Calculated properties

HSE06 on r2SCAN+rVV10 geometries gives yttrium- and scandium-doped Pca2_1 Hf₀.₅Zr₀.₅O₂ with the two dopants on 6.25% and 6.25% of the cation sites respectively and 3.12% of the O sites vacant for charge compensation (unstressed, one Hf₁₄Zr₁₄Y₂Sc₂O₆₂ SQS, +P to −P along the lowest unconstrained path located, 32 f.u. switched) (remark: the polar phase is strongly distorted) a calculated band gap (at the transition state) of 5.26 eV.

RPBE//rev-vdW-DF2 gives SiH₃ adsorbed on Ru/Si-terminated CsCl-type RuSi(110) (0.97 nm² surface supercell) (remark: not checked against measurements; the surface itself rearranges) a mean formation energy per adsorbate (7.2 per nm², against SiH4(g) and H2(g)) of -0.19 eV and a mean formation energy per adsorbate (8.2 per nm², against SiH4(g) and H2(g)) of 0.14 eV.